Calculated properties

Formula & Space group & Theory & log-log slope of magnetic moment versus volume & Modulus of hydrostatic compression [GPa] \\
\hline
VCrNiIr & Pmmm & r²SCAN & 3.08 & 206 \\
Ag3MnPd3O8 & C2/m & r²SCAN & 0.11 & 67.1 \\
tetragonal Co$_4$GaNi$_{15}$ & P4/mmm & r²SCAN & 0.70 & 210 \\
orthorhombic Mn$_5$RhTi$_6$ & Immm & r²SCAN & 6.07 & 105 \\
ScFeNiSi2 & I-4m2 & r²SCAN & 4.63 & 127 \\
tetragonal Al$_4$Au$_3$La$_2$Ti & P$\bar{4}$m2 & r²SCAN & 5.31 & 94.1 \\
ZnF3 & R-3c & r²SCAN & -0.01 & 29.7 \\
Co4Ir & I4/m & r²SCAN & 0.40 & 221 \\
orthorhombic AsFeMo & Pnma & r²SCAN & 3.23 & 174 \\
tetragonal CoMnSi$_2$Y & I$\bar{4}$m2 & r²SCAN & 1.15 & 127 \\
orthorhombic Fe$_2$La$_3$Si$_7$ & Cmmm & r²SCAN & 2.90 & 91.7 \\
rhombohedral CoPt$_2$Sn$_4$ & R$\bar{3}$m & r²SCAN & 1.78 & 106 \\